PbFCl-type NdSeF: theory against experiment

Lattice constant a. Calculations give 3.992 Å with DFT (PBEsol). Measurements give 4.02 Å (PbFCl type).

Lattice constant c. Calculations give 7.029 Å with DFT (PBEsol). In the lab it is 7.12 Å (PbFCl type) and 7.05 Å (PbFCl type).